Computed values

With DFT-PBEsol, we obtain for the complex formed by an interstitial N atom and the Al vacancy in Al3Ni (Pnma) (V_Al on the 4c site) (remark: not checked against measurements; a lower pair with a displaced host atom isn't counted; a host atom left its site as it relaxed) a relative formation energy of N (most stable site = 0) under extreme Al-rich conditions, at which a native defect forms at no energy cost of 2.61 eV, a relative formation energy of N (most stable site = 0) under extreme Ni-rich conditions, at which a native defect forms at no energy cost of 1.26 eV and an E_f − E_f,min for N sites at mid-range chemical potentials of 1.57 eV.

Calculations on Zr(NMe2)4 adsorbed on β-Si3N4(0001) with 6.0 OH and 6.0 NH per nm² (coverage 0.67 per nm², reacted: ZrC8H25N4 (with H from the surface, on O)) with rev-vdW-DF2//r2SCAN+rVV10 (remark: not checked against measurements; the surface is metastable, as it has a lower form; other products may be lower) yield a reactive chemisorption energy, gas-phase reference (negative = exothermic) of -1.88 eV.

Calculations on the reaction Si3H8* + Br* → SiH3SiH2SiH2* + HBr* on Si/Ti-terminated C54-TiSi2(131) (axes a < b < c) with rev-vdW-DF2 (remark: not checked against measurements; a bond is so stretched that an adsorbate may be little more than its pieces) yield a reaction energy with each species adsorbed separately of 1.05 eV.

Calculations on Rh65Ti35 in the amorphous state (melt-quench model) with DFT-PBEsol (remark: one sample is partly crystalline; a learned potential made the glass) yield a d_min(Ti–Ti) of 2.76 angstrom, a minimum Ti–Rh nearest-neighbour separation of 2.31 angstrom and a d_min(Rh–Rh) of 2.43 angstrom.

With r2SCAN on HSE06 geometries, we obtain for a substitutional Ag atom in diamond (carbon) (charge +2, spin 1/2, about C3v symmetry, nucleus: C with 4 C at 1.52 to 1.55 Å, 2.25 Å from the atom with the most spin, mean of 3 alike) (remark: in a test radical the isotropic part was over 25% off the all-electron value) a ¹³C Fermi contact term a of 38.9 MHz and a ¹³C anisotropic hyperfine parameter b (A∥ = a + 2b) of 5.46 MHz.

With B3LYP-D4/C-PCM, we obtain for the fifth transition state in the aqueous cleavage of the Si-Si bond of SiF3-SiH2OH (a cluster model of silicon) by HF2⁻ (3 further explicit waters, etchant at 1 mol/L, associative path; at this point: 3 H transfers) an internuclear distance of the scissile Si–Si bond to the leaving group of 4.381 angstrom and an imaginary frequency (absolute value) of 734 1/cm.

Calculations on the complex formed by a substitutional Al impurity at the La site and a substitutional N impurity at the O site in A-type lanthanum sesquioxide (charge-state-specific ground-state geometry) with DFT-HSE06 (remark: an unsure charge correction; its two charges lie on unlike sites or axes; not checked against measurements) yield a shift per unit pressure of the (+4/+2) defect level measured from the valence band edge, ET − EV of -32 meV/GPa and a pressure coefficient of EC − ε(+4/+2) of 38 meV/GPa.

Calculations on As on Ga's site next to Ga on As's site in zinc-blende GaAs (F-43m) (charge +1, spin 1/2, about Cs symmetry, nucleus: Ga with 1 Ga at 2.39 Å and 3 As at 2.45 to 2.47 Å, 2.39 Å from the atom with the most spin) with r2SCAN on HSE06 geometries (remark: probably depends on the cell's size; sensitive to the k-mesh) yield a Voronoi spin population of the atom of 0.000 electrons.

Calculations on the complex formed by a substitutional Ga impurity at the Si site and a substitutional N impurity at the C site in 4H-carborundum (charge-state-specific ground-state geometry) with DFT-r2SCAN (remark: not checked against measurements) yield a V_rel (q = 0) of 1.4 Å³, a rate of change of formation energy with (001) in-plane biaxial tensile strain at charge 0 of -35 meV/% and a dE_f/dε (uniaxial stress ∥ [100], tensile ε > 0, q = 0) of -14 meV/%.

Calculations on a Ga atom (with a share of the trapped electrons; neighbours O at 1.89, 1.90 and 1.94 Å; nearest metal Ga at 2.49 Å; 1.51 Å from the defect) at an O vacancy (charge 0; the missing O was bonded to 3 Ga; nearest metals Ga at 1.5 Å, Ga at 1.5 Å, Ga at 2.4 Å, Ga at 2.9 Å and Ga at 3.3 Å) in Ga-Zn-O in the amorphous phase (Ga:Zn at. ratio 5:1) with DFT-r2SCAN (remark: a learned potential made the glass) yield a s-electron gain inside the atomic sphere vs. the same atom with no defect of 0.10.

With rev-vdW-DF2, we obtain for dissociation of adsorbed Al(CH3CH(CH2)CH3)(CH3) into adsorbed Al(CH3) and adsorbed CH3CH(CH2)CH3 on Al-terminated D023-ZrAl3(110) (remark: this method missed its lab check; no saddle, as the path falls straight to the products; the top lies below the separated reactants or products) a peak energy of the proposed reaction pathway with respect to the adsorbed reactant of -0.03 eV.

Calculations on an adsorbed Co monomer on Ta(110) with a quarter monolayer of Co alloyed into the top layer with transition-state theory on RPBE with PBEsol's prefactor (remark: not checked against measurements; it's partly embedded in the top layer; functionals disagree on its spin; the slab's magnetism may be an artefact; the added element's arrangement is assumed; the prefactor is assumed, and may be tenfold off; only a scale, as the barrier is under 3 kT) yield an exchange rate per path with a surface atom at 25 °C of 2.3e+12 s⁻¹, an exchange rate per path with a surface atom at 100 °C of 2.7e+12 s⁻¹, an exchange rate per path with a surface atom at 250 °C of 3.3e+12 s⁻¹ and an exchange rate per path with a surface atom at 400 °C of 3.7e+12 s⁻¹.

Calculations on an F atom (in F5W; bonded to W; accepting an H bond from O; one of 4 alike) of the adsorbed product of the step O-H* + WF6 → O-WF5* + HF on hydroxylated wurtzite ZnO(10-10) (OH_t 3.0 nm⁻², OH_br 3.0 nm⁻², H2O 3.0 nm⁻²) (θ = 0.75 nm⁻²) with HSE06 ΔSCF on r2SCAN+rVV10 geometries (remark: its lab check passed, but had no case like this; the product may have lower forms; less sure, as electrons probably drifted into a level that the hole pulls down) yield a F 1s core ionization energy (relative to the vacuum level of the surface with no adsorbate, calibrated using one experimental peak) of 690.83 eV.

With DFT-r2SCAN, we obtain for Ru substituting for Al at the coincidence interface of NiAl(110) with Ta-terminated WC-type TaN(0001) (substituting on the most open Al site, one solute atom per 1.51 nm², matched at 13:20 surface cells, rotated by 16.1°, TaN strained by 1.5% and -0.6%) (remark: not checked against measurements; an idealized interface, with no sites tried inside the TaN) an impurity segregation energy with respect to a substitutional lattice site in bulk NiAl (negative if bound) of -1.27 eV.

Calculations on a substitutional Pd impurity at the Hf site in CdI2-type hafnium(IV) sulfide (atoms exchanged with reservoirs of the pure elements) with r2SCAN+rVV10 with HSE06 band edges (remark: not checked against measurements) yield a midgap formation energy of 5.37 eV and a defect charge state q (EF at midgap) of 0.00 e.

With DFT-HSE06, we obtain for an interstitial As atom in 3C-gallium monophosphide (at the energy minimum of the migration path) (remark: a rival form or path lies close; not checked against measurements) a charge-state +1 relaxation volume, Fermi level pinned to the valence band edge of 27.7 Å³ and a ΔV_rel (q = +1, EF = EC) of 24.5 Å³.

Calculations on diffusion of the interstitial O along the Σ5 (210)[001] symmetric tilt grain boundary in L12 Al3Sc with RPBE (remark: not checked against measurements) yield an energy barrier to migration along [001] of 0.62 eV, an energy barrier to migration along [1-20] of 0.66 eV, a lowest-direction migration energy relative to bulk of 0.10 eV and a migration barrier in the easiest direction minus the bulk's, plus the segregation energy of -0.56 eV.

Calculations on the band of the C-C stretch of CH bonded to two C and Ir (mixed with the bend of CH bonded to two C and Ir; the highest in wavenumber of 3 such; one mode per cell) at the reacting site after the step RuCp2 → Ru(C5H5)* + C5H5* on bare Ir(111) (1.0 nm² cell) with rev-vdW-DF2 (remark: the product may have lower forms) yield an average length of the bonds undergoing the stretching vibration of 1.463 angstrom.

With DD-PBE0 on HSE06 geometries, we obtain for F on O's site next to F on O's site in ZrSiO4 (I41/amd) (charge +1, spin 1/2, about C2 symmetry, nucleus: Si with 4 O at 1.61 to 1.63 Å, 3.6 Å from the atom with the most spin, mean of 2 alike) (remark: this charge is never the stable one; the isotropic part lacks core polarization) a ²⁹Si isotropic hyperfine coupling constant of 0.34 MHz and an anisotropic ²⁹Si hyperfine constant b (A∥ = a + 2b) of -0.57 MHz.

With HSE06 on r2SCAN geometries, we obtain for Fe on B's site at the B core of the 30° Shockley partial in BAs (F-43m) (Burgers vector 1/6⟨112⟩, line along ⟨110⟩, glide plane (111), core structure: glide set, with its core atoms paired along the line, one defect per 13.5 Å of line) (remark: not checked against measurements) a stable q (core site, EF − EV = Eg/2) of 0.00 e, a most stable charge state in the bulk with the Fermi level at mid-gap of -1 e, a Fermi level above the bulk VBM at which the defect at the core changes between charge states +1 and 0 of 0.18 eV and an ε(0/-1) − E_VBM in the bulk of 0.58 eV.

With HSE06 on r2SCAN geometries, we obtain for a Ga atom (bonded to 4 O; 3.40 Å from the defect) at an O vacancy holding one H (charge -1; as H on metal; the missing O was bonded to 2 In, 1 Ga and 1 Zn; nearest metals In at 1.7 Å, Ga at 1.8 Å, Zn at 2.3 Å, In at 2.5 Å and Zn at 3.8 Å) in amorphous 4:1:1 indium-gallium-zinc oxide (remark: such values missed their lab check; a learned potential made the glass; metals trap two of the electrons, and in HSE06 such forms are almost never as stable as charge +1) a ⁷¹Ga quadrupolar coupling constant C_Q of 19.9 MHz.

Calculations on an O atom (of a hydroxyl; neighbours Zn at 1.91 Å (which has 4 O), In at 2.30 Å (6 O); H at 0.976 Å; 0.98 Å from the defect) at interstitial H (charge +1; as a hydroxyl; nearest metals Zn at 2.4 Å, In at 2.6 Å, In at 2.8 Å, In at 2.9 Å and In at 3.0 Å) in amorphous In-Zn oxide (In:Zn = 2:1) with DFT-r2SCAN (remark: such values missed their lab check; a learned potential made the glass; the structure isn't a minimum in HSE06; the sign means little, as η is near 1) yield a ¹⁷O C_Q of 5.94 MHz and a η (EFG) of 0.80.

Calculations on gaseous PtI2 (name: platinum diiodide) with binary-encounter-Bethe (BEB) theory on G0W0 levels//ωB97X-D3(BJ) (remark: not checked against measurements) yield a total electron impact ionisation cross-section at 70 eV of 17.5 Å², a total electron impact ionisation cross-section at 100 eV of 16.3 Å², a total electron impact ionisation cross-section at 200 eV of 12.3 Å², a total electron impact ionisation cross-section at 500 eV of 6.99 Å² and a total electron impact ionisation cross-section at 1000 eV of 4.18 Å².

With DFT-r2SCAN, we obtain for substitutional Co on the Cu site at the coincidence-site interface of Al-terminated θ-CuAl2(001) and N-terminated WC-structured TaN(0001) (substituting on the most compressed Cu site, one solute atom per 1.08 nm², matched at 3:15 surface cells, rotated by 15°, TaN strained by 0.1% and -3.7%) (remark: not checked against measurements; an idealized interface, with no sites tried inside the TaN) an impurity segregation energy with respect to a substitutional lattice site in bulk CuAl2 (negative if bound) of 0.30 eV.